When Si: silicon with 1 Au, 2 C and 2 H added, and 2 Si removed, structure 4f9863 is calculated with DFT (r2SCAN), the relative energy (starting structure = 0) is -4.16 eV.